GaBiAg2Se4 (space group P-1), P-1 configuration by PET-MAD-S 1.6 (machine-learned potential) → shear modulus (Hill average) 11.13 GPa, Young's modulus (Hill average) 30.36 GPa, highest zone-centre vibration of the computed cell 246.9 cm⁻¹, energy relative to the C2/m order -78.48 meV/atom, Poisson's ratio (Hill average) 0.363, longitudinal speed of sound in a polycrystal 2.873 km/s
Co2PtAl4 (space group Imm2) by EAM (force field) (remark: doubtful: it relaxed to a cell whose proportions differ from the given one's by over 8%) → shear modulus (Hill average) 48.67 GPa, Young's modulus (Hill average) 128.8 GPa, Poisson's ratio (Hill average) 0.323, longitudinal speed of sound in a polycrystal 5.182 km/s, transverse speed of sound in a polycrystal 2.651 km/s, elastic Debye temperature 363.3 K
MgAl2B6 (space group P6/mmm) by PET-OMAD-S (machine-learned potential) → shear modulus (Hill average) 118.9 GPa, Young's modulus (Hill average) 286.5 GPa, elastic constant C11 531.8 GPa, elastic constant C12 53.41 GPa, elastic constant C13 -7.78 GPa, elastic constant C33 357.0 GPa
Au2SmLiP2 (space group P-3m1) by PET-OMat-S (machine-learned potential) → shear modulus (Hill average) 20.37 GPa, Young's modulus (Hill average) 55.27 GPa, elastic constant C11 172.9 GPa, elastic constant C12 69.21 GPa, elastic constant C13 27.57 GPa, elastic constant C33 66.85 GPa
CoPd2Ni2 (space group I4mm) by EAM (force field) → shear modulus (Hill average) 52.87 GPa, Young's modulus (Hill average) 142.9 GPa, elastic constant C11 243.7 GPa, elastic constant C12 95.45 GPa, elastic constant C13 143.4 GPa, elastic constant C33 187.7 GPa
MoCrPAs3 (space group Cm) by PET-OMat-S (machine-learned potential) → shear modulus (Hill average) 84.25 GPa, Young's modulus (Hill average) 206.5 GPa, Poisson's ratio (Hill average) 0.226, longitudinal speed of sound in a polycrystal 5.756 km/s, transverse speed of sound in a polycrystal 3.426 km/s, elastic Debye temperature 452.3 K
Ni3ZnS4 (space group P-43m) by PET-OMat-S (machine-learned potential) → shear modulus (Hill average) 19.54 GPa, Young's modulus (Hill average) 50.50 GPa, elastic constant C11 71.75 GPa, elastic constant C12 24.95 GPa, elastic constant C44 17.32 GPa, Poisson's ratio (Hill average) 0.292
PoAsBr (space group P3m1) by vdW-DF-cx → shear modulus (Hill average) 23.36 GPa, Young's modulus (Hill average) 59.69 GPa, elastic constant C11 82.04 GPa, elastic constant C12 23.21 GPa, elastic constant C13 33.17 GPa
In2Cu2NiAgZr2 (space group P-4m2) by PET-OMat-S (machine-learned potential) → shear modulus (Hill average) 44.63 GPa, Young's modulus (Hill average) 118.7 GPa, elastic constant C11 189.6 GPa, elastic constant C12 59.54 GPa, elastic constant C13 100.6 GPa, elastic constant C33 144.6 GPa
Co4Ni3Pd (space group P2/m) by MACE-MPA-0 (machine-learned potential) → shear modulus (Hill average) 106.4 GPa, Young's modulus (Hill average) 272.5 GPa, Poisson's ratio (Hill average) 0.281, longitudinal speed of sound in a polycrystal 6.138 km/s, transverse speed of sound in a polycrystal 3.390 km/s, elastic Debye temperature 496.5 K
ZnAgCr4Te8 (space group F-43m) by PET-OMat-S (machine-learned potential) → shear modulus (Hill average) 16.03 GPa, Young's modulus (Hill average) 43.55 GPa, elastic constant C11 73.88 GPa, elastic constant C12 40.06 GPa, elastic constant C44 15.46 GPa, Poisson's ratio (Hill average) 0.359
SnZnCu2S3Se (space group Cc) by MACE-MPA-0 (machine-learned potential) → shear modulus (Hill average) 18.99 GPa, Young's modulus (Hill average) 51.18 GPa, Poisson's ratio (Hill average) 0.348, longitudinal speed of sound in a polycrystal 4.136 km/s, transverse speed of sound in a polycrystal 1.998 km/s, elastic Debye temperature 241.5 K